Simulation summary

| Compound | System | Method | Remark | Shortest bond length C-H [Å] | Longest bond length C-H [Å] | Bond length C-C [Å] | Height above the adsorbate-free surface's top heavy atom [Å] |
|---|---|---|---|---|---|---|---|
| bare Si(100) slab with p(2×2) dimer buckling | C atom (in C8H21N2Si; bonded to 3 H and C; one of 6 alike) of reacted SiH2(NHtBu)2 (split into C8H21N2Si (on Si) and H (on Si)), adsorbed at an areal density of 0.42/nm² | r²SCAN+rVV10 | other products may be lower | 1.09 | 1.10 | 1.53 | 2.6 |